Within B3LYP-D4/C-PCM with no outer waters, aqueous [InI2(H2O)4]⁺ (distorted octahedral, singlet) is found to have an In–I bond distance of 2.784 Å, a r_min(In–O_water) of 2.295 Å and a maximum In–O(water) bond length of 2.304 Å.